amorphous InGaZnO4 (cooled at 3 K/ps), In atom (bonded to 6 O; 3.79 Å from the defect) at an O vacancy (charge 0; the missing O was bonded to 2 Ga and 1 Zn; nearest metals Zn at 1.4 Å, Ga at 1.6 Å, Ga at 2.6 Å, Ga at 3.2 Å and Zn at 3.5 Å) | r²SCAN (remark: not checked against measurements; a learned potential made the glass; with the core hole its sign may differ) | initial-state In 1s binding-energy shift (relative to its element's mean in the defect-free film): -0.51 eV | initial-state In 1s binding-energy shift (relative to the same atom without the defect): -0.26 eV